We ran r2SCAN+rVV10 with HSE06 band edges on Al5C3N(0001) [P63/mmc] contacted by Zr(10-11) [P63/mmc], coincidence cell 2 (remark: this method failed a lab check: a barrier's change between two metals on one substrate) and found that its electron barrier is 0.819 eV and its hole barrier is 1.48 eV. We ran r2SCAN+rVV10 with HSE06 band edges on monolayer InSe on NiSi2(111) (remark: this method failed a lab check: a barrier's change between two contacts, against spectra) and found that its electron barrier is 0.500 eV and its hole barrier is 1.91 eV. When I41md NbAs(101) on Ibam SiSe2(010), fit 2 is calculated with r2SCAN+rVV10 with HSE06 band edges (remark: this method failed a lab check: a barrier's change between two metals on one substrate), the electron barrier is 0.936 eV and the hole barrier is 1.72 eV. When ZnGeN2(100) [Pna21] contacted by Fe2B(101) [I4/mcm] is calculated with r2SCAN+rVV10 with HSE06 band edges (remark: this method failed a lab check: a barrier's change between two metals on one substrate), the electron barrier is 1.26 eV and the hole barrier is 2.01 eV. When LaSF(001) [P4/nmm] contacted by AuSn4(010) [Ccce] is calculated with r2SCAN+rVV10 with HSE06 band edges (remark: this method failed a lab check: a barrier's change between two metals on one substrate), the electron barrier is -0.0650 eV and the hole barrier is 2.42 eV. We ran r2SCAN+rVV10 with HSE06 band edges on Pm-3m ZrIr3(111) on Fdd2 PtF4(100) (remark: this method failed a lab check: a barrier's change between two metals on one substrate) and found that its electron barrier is 1.30 eV and its hole barrier is 2.00 eV. We ran r2SCAN+rVV10 with HSE06 band edges on CaS(100) [Fm-3m] contacted by AuZn(100) [Pm-3m] (remark: this method failed a lab check: a barrier's change between two metals on one substrate) and found that its electron barrier is 0.554 eV and its hole barrier is 2.84 eV. We ran r2SCAN+rVV10 with HSE06 band edges on Li2Te(111) [Fm-3m] contacted by NiAl(110) [Pm-3m] (remark: this method failed a lab check: a barrier's change between two metals on one substrate) and found that its electron barrier is 1.96 eV and its hole barrier is 0.957 eV.